Formula, Space group, Case, Theory, Remark, Result
wurtzite AlN, P6₃mc, "Sc_Al-Hᵢ pair, μ_tot(q = +1) = 0 μB, μ_tot(q = 0) = 1 μB, q = 0 in a metastable atomic configuration", HISS, one charge is never the lowest (negative U); this method missed its lab check, transition level ε(0/+) measured from the VBM 5.34 eV; transition level ε(0/+) measured down from the CBM 1.28 eV
ZrSiO4, I41/amd, "Al on Si's site next to P on Si's site, in its lowest form at each charge", HSE06 hybrid DFT, not checked against measurements, "transition level ε(0/+) measured from the VBM 0.40 eV; pressure coefficient of ε(+1/0) − EV -4 meV/GPa; pressure coefficient of the (+1/0) transition level relative to the conduction band, as depth below the CBM 32 meV/GPa"
"InAlP₂ (P-4m2) with C replacing 1.56% of the P atoms, i.e. 3.4×10²⁰ C atoms per cm³", -, "ordered alloy supercell, periodic charge-neutral doping, pristine r2SCAN lattice constants, SOC not included", r2SCAN meta-GGA, the same calculation in HSE06 missed its lab check, optical mass for E ∥ c in the rigid-band model of the undoped crystal at matched hole density 0.715 m_0; m*_opt ⊥ c (rigid-band model of the undoped host at the same hole density) 0.541 m_0
2 Cl at a regular Si–Si bond near the interface of SiO₂ on Si(001) [model 2], -, "in the silicon, 1.9 Å away from interface 1", HSE06 hybrid DFT, one site in one model; one charge is only metastable; the defect moves or rebonds away from this site; its depth differs with its charge; this method missed its lab check, "Et − Ev (0/-1), Si 1.54 eV; Et − Ev (0/-2), Si 1.52 eV; Et − Ev (-1/-2), Si 1.50 eV"
hcp Ru (202̄1)[12̄10] symmetrical tilt grain boundary containing Zn, -, "substitutional at Ru site, 4.18 solute atoms/nm²", r²SCAN + Landauer transport, this method missed its lab check on pure metals' clean boundaries; may not be converged, solute contribution to the specific grain boundary resistance 0.229 fΩ m²; specific resistance (resistance × area) 0.695 fΩ m²; 1 − T̄ (T̄ = mean electron transmission probability) 51.1 %; Landauer G/A 0.7348 ×10¹⁵ S/m²
A-La₂O₃, -, "Oᵢ-Oᵢ pair, -1 charge state, S = 1/2, symmetry close to C1", DD-PBE0 on HSE06 geometries, this charge is never the stable one, net unpaired spin on all lanthanum atoms combined -0.01 electrons; net unpaired spin on all oxygen atoms combined 1.01 electrons
one Sc atom on free-standing graphene with a divacancy rebuilt as three pentagons and three heptagons, -, -, HSE06+rVV10 on r²SCAN+rVV10 geometries, the same calculation in r2SCAN+rVV10 missed its lab check, "Eb at the lowest-energy site, relative to the free atom (positive = bound) 3.76 eV; ΔETS for atom permeation, referenced to the gas-phase atom 1.61 eV; most favorable site energy, adatom on the perfect sheet as reference -2.57 eV; relative energy of the pass-through transition state (zero: adatom on pristine sheet) 2.80 eV"
a-GaZnO (Ga:Zn = 2:1), -, "O atom (bonded to 2 Ga and 2 Zn; 3.02 Å from the defect) at an O vacancy (charge +2; the missing O was bonded to 2 Ga and 1 Zn; nearest metals Ga at 2.0 Å, Ga at 2.3 Å, Zn at 2.5 Å, Ga at 3.1 Å and Ga at 3.4 Å)", r2SCAN meta-GGA, such values missed their lab check; a learned potential made the glass; includes a lasting rearrangement of the glass, ¹⁷O quadrupole coupling C_Q (eQV_zz/h) -3.97 MHz; η (EFG) 0.41
PH2 adsorbed on Al/Ru-terminated RuAl(110), -, -, RPBE//rev-vdW-DF2, the same calculation in rev-vdW-DF2 missed its lab check, E_form using PH₃ gas and H₂ gas as references -1.59 eV
wurtzite ZnO, -, "interstitial Pt diffusion, path: the lowest for long-range travel within one plane, charge 0", HSE06 hybrid DFT, a rival form or path lies close; not checked against measurements, "ΔP_min, lowest principal value of the transition-state elastic dipole tensor less the orientational average of the ground-state one (P > 0 for expansion) -3.0 eV; middle eigenvalue of ΔP = P_saddle − ⟨P_ground state⟩, with ⟨ ⟩ the average over orientations (positive for lattice expansion) -0.2 eV; highest principal value of the activation elastic dipole tensor (saddle point minus orientation-averaged ground state, positive for expansion) 3.3 eV"
TiB₂, P6/mmm, La_Ti, RPBE on r²SCAN geometries, not checked against measurements; may not be converged with the cell's size, solution energy of La relative to bulk La and bulk Ti 6.88 eV
wurtzite GaN, P63mc, "In on Ga's site next to a vacancy of Ga, charge -1, spin 1, about Cs symmetry, nucleus: Ga with 4 N at 1.92 to 1.96 Å, 1.92 Å from the atom with the most spin, mean of 2 alike", DD-PBE0 on HSE06 geometries, the isotropic part lacks core polarization, "isotropic hyperfine parameter a(⁶⁹Ga) -48.6 MHz; b(⁶⁹Ga) (axial hf term, A∥ = a + 2b) 0.39 MHz"
Al₂MgO₄, Fd3̄m, "spinel, shear system (111)[112̄], other stress components relaxed", r2SCAN meta-GGA, -, d(Mg–O) of the most stretched bond at shear strain γ = 17.5% 1.973 angstrom; d(Mg–O) of the most stretched bond at shear strain γ = 21% 1.983 angstrom; d(Mg–O) of the most stretched bond at shear strain γ = 24.5% 1.997 angstrom; d(Mg–O) of the most stretched bond at shear strain γ = 28% 2.015 angstrom; d(Mg–O) of the most stretched bond at shear strain γ = 31.5% 2.041 angstrom
Al-doped wurtzite CdSe (P6₃mc) with 6.25% of the Cd sites replaced by Al (1.1×10²¹ cm⁻³), -, "neutral impurity centers of point symmetry 3m, periodically repeated, lattice vectors from the r2SCAN+rVV10 pristine crystal", r2SCAN meta-GGA, not checked against measurements, ⟨dNN⟩ around Al 2.441 angstrom; smallest interatomic separation between Al and its nearest neighbors (NN) 2.433 angstrom; largest distance from Al to a nearest neighbor 2.444 angstrom; Al offset from the regular lattice position 0.00 angstrom; mean undoped-host bond length at the substitution site 2.642 angstrom
surface step CoCl₂* + H* → CoCl* + HCl* on the Co/Si-terminated CoSi(100) surface at a preadsorbed H coverage of 15.4 nm⁻², -, cell cross-section 1.17 nm^2, rev-vdW-DF2, "this method missed its lab check on clean surfaces' barriers; no saddle, and the path may rise further", "barrier along the proposed path, relative to the separately adsorbed reactants 1.44 eV"
a-InZnO (In:Zn = 1:1), -, "In atom (bonded to 6 O; to 5 O without the defect; 2.68 Å from the defect) (the lower in coupling of 2 such) at interstitial H (charge -1; as a hydroxyl; nearest metals Zn at 2.6 Å, Zn at 2.6 Å, In at 2.7 Å, In at 2.7 Å and Zn at 3.0 Å)", LAK on r²SCAN geometries, "such values missed their lab check, which had only other elements; a learned potential made the glass; it may ionize in a larger cell; metals trap two of the electrons, and in HSE06 such forms are almost never as stable as charge +1; includes a lasting rearrangement of the glass", ¹¹⁵In NQCC (C_Q) -169 MHz
the reaction Rh(EtCp)(chd)* → Rh(cyclo[CH2CHCHCHCHCH])(EtCp)* + H* on Rh(111) precovered with 7.6 O per nm², -, "1.57 nm² cell, chd: 1,3-cyclohexadiene", RPBE//rev-vdW-DF2, "the layer has a lower arrangement that the search missed; counts from the reactant's rearranged layer; the top may be too high, as its layer is in a higher form than the reactant's; the search may have missed a lower arrangement of the layer; any barrier to entering the layer is left out", apparent activation energy relative to the gas-phase reactant 0.51 eV
glassy GeSe₂, -, "reaction Se-Se + HBr → Se-Br + H-Se of one molecule with one Se-Se bond, at one 2.41 Å bond picked for a low transition state, with the attacked Se bonded to 1 Ge and 1 Se, and the leaving Se to 1 Ge and 1 Se at an angle of 86° to the bond", r²SCAN+rVV10, not checked against measurements; a learned potential made the glass, relative energy ΔE of the reactant complex (free gas + empty glass = 0) -0.31 eV
"amorphous multicomponent oxide with In, Ga and Zn cations in a mole ratio of 1:3:2", -, "Ga atom (bonded to 4 O; 3.33 Å from the defect) at interstitial H (charge +1; as a hydroxyl; nearest metals Ga at 2.5 Å, Ga at 2.5 Å, Ga at 3.3 Å, Zn at 3.4 Å and Ga at 3.5 Å)", r2SCAN meta-GGA, such values missed their lab check; a learned potential made the glass, C_Q(⁷¹Ga) 20.2 MHz; η (EFG) 0.65
diffusion of the pair of substitutional C and a vacancy on Si sites along the coincidence interface of C54 TiSi2(001) with Si-terminated 3C-SiC(111), -, "supercell of 3:7 surface unit cells, 10.7° in-plane rotation, 1.6% and 1% strain applied to SiC, indexed with a < b < c", r2SCAN meta-GGA, this method missed its lab check; an idealized interface, E_segr vs the same defect in bulk TiSi₂ (<0 = bound) -3.16 eV
Al₃Ni₂, P3̄m1, "vacancy-assisted Nb migration, substitutional on the Al site, paired with V_Al", r2SCAN meta-GGA, this method missed its lab check; a structure wasn't relaxed in its final electronic state; an upper bound, extrinsic diffusion activation energy (fixed vacancy concentration) 0.59 eV
amorphous In-Ga-Zn oxide (In:Ga:Zn = 2:1:1), -, "O atom (bonded to 2 In and 2 Zn; 3.07 Å from the defect) at an O vacancy holding one H (charge +1; as H on metal; the missing O was bonded to 3 In and 1 Zn; nearest metals In at 2.0 Å, Zn at 2.0 Å, In at 2.3 Å, In at 2.4 Å and Ga at 3.2 Å)", HSE06 on r²SCAN geometries, such values missed their lab check; a learned potential made the glass, ¹⁷O quadrupole coupling C_Q (eQV_zz/h) 2.65 MHz
gas-phase dissociative ionization e⁻ + Co(EtCp)F → CoF + EtCp⁺ + 2 e⁻, -, -, r²SCAN-D4//ωB97X-D3(BJ), not checked against measurements; a ground state's spin is unsure, thermochemical threshold Eth(0 K) 11.30 eV
Al₅Y₃O₁₂ garnet, -, Sr_Y, DD-RSH-CAM, -, "nearest-neighbour Sr–O distance, charge state +1 2.39 angstrom; Sr displacement from the ideal lattice site, charge state +1 0.05 angstrom; nearest-neighbour Sr–O distance, charge state 0 2.37 angstrom; Sr displacement from the ideal lattice site, charge state 0 0.05 angstrom; nearest-neighbour Sr–O distance, charge state -1 2.42 angstrom; Sr displacement from the ideal lattice site, charge state -1 0.00 angstrom"
"protolysis of Mo(N(CH₃)₂)4 by N₂H₄ in the gas phase, giving Mo(N(CH₃)₂)3(NH₂NH) and HN(CH₃)₂", -, -, ωB97M-V//ωB97X-D3(BJ), -, quantum tunnelling correction factor at 100 °C from the Eckart model for the highest transition state 2.8; quantum tunnelling correction factor at 200 °C from the Eckart model for the highest transition state 1.9; quantum tunnelling correction factor at 300 °C from the Eckart model for the highest transition state 1.5; quantum tunnelling correction factor at 400 °C from the Eckart model for the highest transition state 1.4
beta-Si3N4, P63/m, "Si on N's site next to Si on N's site, charge -1, spin 1/2, on the N site with 3 Si at a mean 1.73 Å and the N site with 3 Si at a mean 1.73 Å, about C1 symmetry, nucleus: Si with 4 N at 1.72 to 1.80 Å, 2.7 Å from the atom with the most spin", HSE06 hybrid DFT, this charge is never the stable one; the isotropic part lacks core polarization, smallest-magnitude principal value of the ²⁹Si hyperfine tensor 10.9 MHz; middle principal silicon-29 HFC value by magnitude 12.0 MHz; ²⁹Si principal hyperfine coupling constant of largest magnitude -21.7 MHz
the gas-phase protolysis AlF3 + (CH3)3CNH2 → Al((CH3)3CNH)F2 + HF, -, -, collision-limit rate theory on PBE0-D3(BJ)//ωB97X-D3(BJ), "the same calculation in ωB97M-V missed its lab check on rates; no saddle was found, and the real rate may be far lower; the pair may be trapped as a complex", "upper limit to log₁₀ k at 100 °C (high-pressure limit, k in cm³ molecule⁻¹ s⁻¹) -20.5; upper limit to log₁₀ k at 200 °C (high-pressure limit, k in cm³ molecule⁻¹ s⁻¹) -18.3; upper limit to log₁₀ k at 300 °C (high-pressure limit, k in cm³ molecule⁻¹ s⁻¹) -16.9; upper limit to log₁₀ k at 400 °C (high-pressure limit, k in cm³ molecule⁻¹ s⁻¹) -15.9"
zinc-blende GaAs, F-43m, "O on As's site next to interstitial H, net spin 0 μB at charge +2 and 1 μB at charge +1", DD-r²SCAN, "one charge is never the lowest (negative U); other motions may carry the capture; one vibration describes it poorly; such barriers missed their lab check, and real ones can be far lower", "non-radiative electron-capture barrier by Marcus theory, starting from charge state +2 0.04 eV"
(111) SrF₂, -, "reaction Sr* + 2 F* + 2 HBr(g) → Sr vacancy + SrBr2(g) + 2 HF(g) at a top Sr atom (originally bonded to 7 F), 1.29 nm^2 surface supercell", rev-vdW-DF2//r²SCAN+rVV10, r2SCAN+rVV10 missed its lab check on which materials etch, overall energy of reaction per atom etched 5.66 eV
α-quartz SiO₂, -, "Zr_Si-Fᵢ pair, lowest formation energy configuration for each q", HSE06 hybrid DFT, not checked against measurements, "Ω_rel for q = -1 with EF at the valence-band maximum 50.2 Å^3; relaxation volume for q = -1, EF at the CBM 33.4 Å^3; formation energy shift per percent of tensile biaxial (001) strain, q = -1, at EF = EV -240 meV/%; rate of change of the formation energy with uniaxial-stress tensile strain along [100], q = -1, Fermi energy at the valence band edge, lowest value over orientations -161 meV/%; maximum strain derivative of the defect formation energy over orientations, uniaxial tension along [100], charge state -1, Fermi level at the VBM -71 meV/%"
SnCu₃, Pmmn, "cleavage fracture on (010) planes, D0a, setting with a > c > b", r2SCAN meta-GGA, this method missed its lab check; leaves out plastic flow and lattice trapping, "minimum Griffith mode-I fracture toughness over crack-front directions 0.57 MPa m^0.5; ideally brittle (Griffith) mode I toughness, maximised over crack front orientation 0.60 MPa m^0.5"
cubic diamond (C), -, "Al_C-Sn_C pair, q = 0, S = 1/2, approximate Cs symmetry", DD-PBE0 on HSE06 geometries, -, net unpaired spin on all aluminum atoms combined 0.02 electrons; net unpaired spin on all carbon atoms combined 0.96 electrons; net unpaired spin on all tin atoms combined 0.02 electrons